Calculated properties

interstitial hydrogen near the SiO2-on-Si0.75Ge0.25(110) interface, Si0.75Ge0.25 strained to Si, amorphous SiO2 layer, 0.4 Å away from interface 1, bonded to 1 silicon atom(s) when the charge is +1 and 1 when it is -1 / DFT (r2SCAN) (remark: one site in one model; shallow levels aren't counted; its rebonding leaves an atom further out short of a bond) / stable charge state q at E_F = E_V (Si0.75Ge0.25) 1 e / stable charge state at the CBM of Si0.75Ge0.25 -1 e